DFT results

When monoclinic CdCe2PbPt2 (space group Cm) (+4.5% equibiaxial strain in (001)) is calculated with DFT-PBE (remark: doubtful: the average over energy may be far from the value at the Fermi level itself, and can even change the other way), the DOS within ~0.2 eV of E_F is 2.302 states/eV per atom and the near-E_F spin polarization is 69.42 %.

When tetragonal Pt2Si (space group I4/mmm) (-1% equibiaxial strain in (001)) is calculated with PBEsol+SOC, the DOS within ~0.2 eV of E_F is 0.240 states/eV per atom and the Fermi-surface average of v_F is 10.34 10⁵ m/s.

We ran vdW-DF-C09 on L11 PdPt (space group R-3m) (sheared by +1.5% between the [11-20] and [0001] axes) and found that its DOS within ~0.2 eV of E_F is 1.759 states/eV per atom and its Fermi-surface average of v_F is 3.566 10⁵ m/s.

We ran DFT-PBE on orthorhombic Ge4HfTaZr2 (space group Pmmm) (-1% equibiaxial strain in (010)) and found that its DOS within ~0.2 eV of E_F is 0.455 states/eV per atom, its energy relative to the unstrained structure is 4.020 meV atom⁻¹ and its direction-averaged in-plane stress σ_ip (positive for tension) is -3.393 GPa.

We ran PW91 on hexagonal GaTi2 (space group P63/mmc) (uniaxial strain ∥ [11-20]: +1%) and found that its DOS within ~0.2 eV of E_F is 1.215 states/eV per atom.

We ran WC on β-Sn and found that its DOS within ~0.2 eV of E_F is 0.468 states/eV per atom and its Fermi-surface average of v_F is 12.91 10⁵ m/s.

When monoclinic CrPtTe4 (space group P2/m) (P = 8 GPa) is calculated with rev-vdW-DF2, the DOS within ~0.2 eV of E_F is 0.350 states/eV per atom, the near-E_F spin polarization is 11.57 % and the max. atomic spin moment m_s is 2.692 μ_B.

We ran LDA (VWN) on ZrWN2 (space group R-3m) and found that its DOS within ~0.2 eV of E_F is 0.473 states/eV per atom and its Fermi-surface average of v_F is 6.059 10⁵ m/s.

We ran DFT-PBE on tetragonal CdSSeSn (space group P4/mmm) and found that its DOS within ~0.2 eV of E_F is 0.175 states/eV per atom and its Fermi-surface average of v_F is 7.385 10⁵ m/s.

When hexagonal MoNbSe2Te2 (space group P-6m2) (+1% equibiaxial strain in (0001)) is calculated with optB88-vdW, the DOS within ~0.2 eV of E_F is 0.658 states/eV per atom, the energy relative to the unstrained structure is 2.364 meV atom⁻¹ and the direction-averaged in-plane stress σ_ip (positive for tension) is 1.470 GPa.

We ran WC on orthorhombic ordered In0.75Ga0.25 (space group Cmmm) and found that its DOS within ~0.2 eV of E_F is 0.439 states/eV per atom.

When TiTa2NbN4 (space group P2/m) is calculated with rSCAN, the DOS within ~0.2 eV of E_F is 0.427 states/eV per atom.